Simulation summary

Measurements on the (110) surface of ZnTe (F-43m) find a surface energy of 0.56 J/m² ((110) face, fracture energy, fracture experiments). SCAN gives the (110) surface of ZnTe in F-43m (6.4 Å film) (remark: doubtful: it includes the strain energy of another functional's geometry) a specific surface energy of 0.35 J m⁻².
DFT-PBEsol predicts that Zn substituting for B in calcite-type GaBO3 in R-3c (1 in 8) has a total spin moment per cell of 1 μB and a max. atomic spin moment m$_s$ of 0.176 μB.
DFT-PBEsol predicts that a neutral tantalum vacancy in ordered Ta$_{0.5}$Nb$_{0.5}$Ru$_3$ in P4/mmm (32-site supercell) has an electronic DOS in a window of about ±0.4 eV centered on the Fermi energy of 1.185 states/eV per atom.
DFT-r2SCAN predicts that Ga$_3$AlN$_2$P$_2$ in Cm has a smallest interatomic separation of 1.878 Å.